- amorphous InGaZnO4, O atom (bonded to 1 In and 2 Ga; 3.63 Å from the defect) at interstitial H (charge +1; as a hydroxyl; nearest metals Ga at 2.5 Å, In at 2.6 Å, In at 2.8 Å, Zn at 2.8 Å and Ga at 2.8 Å): r2SCAN (remark: not checked against measurements; a learned potential made the glass; without the cell's charged background, about 0.2 eV higher per unit of positive charge; with the core hole its sign may differ) initial-state O 1s binding energy relative to the average for oxygen in the defect-free film 0.10 eV, defect-induced initial-state shift in the O 1s binding energy of the same atom 0.26 eV